First-principles data

- gaseous MgCp(SiH3)⁺, doublet, cation of: (cyclopentadienyl)(silyl)magnesium: ωB97X-D3(BJ) distance from the magnesium centre to a ligand carbon atom 2.237 Å, interatomic distance d(Mg-Si) 2.874 Å, cyclopentadienyl–magnesium–silicon angle 177 degrees